Computed values

Calculations on Cd(BF4)Br in C2/m with r²SCAN+rVV10 yield a formation energy of -2.49 eV/atom.

With r²SCAN, we obtain for NbV4Ru5 in P4/mmm a formation energy of -0.32 eV/atom.